Mo(PF₃)(ads) → Mo(ads) + PF₃(ads) on β-Mo₂N(001), mixed Mo/N termination
functional: harmonic transition-state theory on rev-vdW-DF2
remark: this method missed its lab check on barriers; further bonds break past the saddle
log10 of the forward rate coefficient in s⁻¹ at 200 °C: 10.3
log10 of the forward rate coefficient in s⁻¹ at 300 °C: 10.6
log10 of the forward rate coefficient in s⁻¹ at 400 °C: 10.8
log10 of the reverse rate coefficient in s⁻¹ per surface site at 300 °C, for unit coverages of the reacting species: 12.7

the reaction MoCl* → Mo* + Cl* on Si-terminated Mo3Si(110) precovered with 5.9 O per nm², 1.35 nm² cell
functional: harmonic transition-state theory on rev-vdW-DF2
remark: this method missed its lab check on clean surfaces' barriers; the barrier may be too high, as the path starts above the reactants' lowest state; the layer rearranges into a higher form than its reference, and a lower one may exist
log10 of the forward rate coefficient in s⁻¹ at 200 °C: 0.3
log10 of the forward rate coefficient in s⁻¹ at 300 °C: 2.4
log10 of the forward rate coefficient in s⁻¹ at 400 °C: 3.9